First-principles data

r²SCAN ΔSCF on r²SCAN+rVV10 geometries gives a surface Al atom (bonded to 2 F and O, and to C of the adsorbate; level with the adsorbate-free surface's top heavy atom) beside reacted InMe3 (split into C2H6In (on F) and CH3 (on Al)) on amorphous Al$_2$O$_3$ surface with F at an areal density of 7.2 atoms/nm² (coverage 0.90 per nm²) (remark: its lab check passed, but had no case like this; one small patch, and a learned potential made the glass; the surface is metastable, as it has a lower form; other products may be lower) a core-level Al 2p3/2 binding-energy shift (relative to the substrate's own line) of 0.02 eV, an initial-state part of the Al 2p3/2 shift (relative to the substrate's own line) of -0.41 eV and a final-state (screening) part of the Al 2p3/2 shift (relative to the substrate's own line) of 0.43 eV.